Calculated properties

monoclinic Sc₄Mg₅Pd₂ in P2/m by r2SCAN => Im ε_inter at ħω = 0.5 eV 109, Im ε_inter at ħω = 0.75 eV 59, Im ε_inter at ħω = 1 eV 35, Im ε_inter at ħω = 1.25 eV 22, Im ε_inter at ħω = 1.5 eV 16, Im ε_inter at ħω = 2 eV 12
monoclinic C₃H₁₀I₃NO₃Pb in C2 by r²SCAN+rVV10 => C44 2.5 GPa, C55 2.1 GPa, C66 7.3 GPa, C15 0.3 GPa, C25 1.2 GPa, C35 -1.2 GPa